Calculated properties

formula	case	theory	remark	result
single gas-phase pair of neutral Ti and Bi atoms	lowest electronic state found, head-on collision, by centre-of-mass energy	scalar-relativistic LDA	not checked against measurements	minimum internuclear distance at a collision energy of 300 eV 0.898 Å; minimum internuclear distance at a collision energy of 1000 eV 0.653 Å; minimum internuclear distance at a collision energy of 3000 eV 0.4653 Å
single gas-phase pair of neutral Cu and Sb atoms	lowest electronic state found, head-on collision, by centre-of-mass energy	scalar-relativistic r²SCAN	not checked against measurements	minimum internuclear distance at a collision energy of 1 eV 1.834 Å; minimum internuclear distance at a collision energy of 3 eV 1.741 Å; minimum internuclear distance at a collision energy of 10 eV 1.567 Å; minimum internuclear distance at a collision energy of 30 eV 1.354 Å; minimum internuclear distance at a collision energy of 100 eV 1.099 Å; minimum internuclear distance at a collision energy of 300 eV 0.871 Å